crystal, symmetry, case, functional, remark, result
GaInPd9Ta, No. 139, -, DFT-HSE06, doubtful: it includes the strain energy of another functional's geometry, ΔE_mix vs. I4/mmm TaPd9Ga2 and I4/mmm TaPd9In2 3.399 meV/atom
CuPS, No. 62, "(010) surface, 7.1 Å film", DFT (LDA), -, electron affinity (EA) 5.3 eV
VNb3N5, No. 8, -, DFT-PBEsol, -, formation energy per atom -1.2 eV per atom
HgLi2SiSe4, No. 31, -, DFT-PBEsol, doubtful, hole effective mass (harmonic mean over directions) 0.732 m₀